Task: estimate the PBEsol result for neutral Va_Zn (site 6 of 8) in ordered ZnSe0.5Te0.5 in P3m1 (48-atom cell) (remark: doubtful).
Answer: net spin magnetization integrated over the cell 0.221 μ_B and largest on-site spin moment 0.035 μ_B

Q: What does AM05 give for Ag_Ca (6-fold site) in double perovskite tricalcium tellurate (1 in 12)?
A: The net spin magnetization integrated over the cell is 1.001 μ_B and the largest on-site spin moment is 0.391 μ_B.

Task: estimate the optPBE-vdW result for neutral Va_Cd (site 1 of 2) in MgCd2Zn5O8 in Pm (32-atom cell) (remark: doubtful: the moment doesn't fit the electron count, so bands are partly filled on this k-mesh).
Answer: net spin magnetization integrated over the cell 1.752 μ_B and largest on-site spin moment 0.361 μ_B

Q: What does rev-vdW-DF2 give for Bi_Si in silicon(IV) oxide in I-42d (1 in 16)?
A: The net spin magnetization integrated over the cell is 1 μ_B and the largest on-site spin moment is 0.159 μ_B.

Q: What does r2SCAN+rVV10 give for neutral Va_Li in lithium chromium diphosphate in P2_1 (44-atom cell)?
A: The net spin magnetization integrated over the cell is 11 μ_B and the largest on-site spin moment is 2.488 μ_B.

Q: What does SCAN+rVV10 give for Mn_Nb (3-fold site) in Ba5Nb4O15 in P-3m1 (1 in 4) (remark: doubtful: the cell isn't fully relaxed)?
A: The net spin magnetization integrated over the cell is 2.002 μ_B and the largest on-site spin moment is 2.004 μ_B.

Task: estimate the HSE06 result for neutral Va_Cd (site 1 of 3) in ordered Cd0.75Zn0.25S in R3m (32-atom cell) (remark: doubtful).
Answer: net spin magnetization integrated over the cell 2 μ_B

Task: estimate the PBEsol result for K substituting for Sr in SrWO4 in C2/c (1 in 4) (remark: doubtful: it relaxed to a cell whose proportions differ from the given one's by over 8%).
Answer: net spin magnetization integrated over the cell 0.999 μ_B and largest on-site spin moment 0.069 μ_B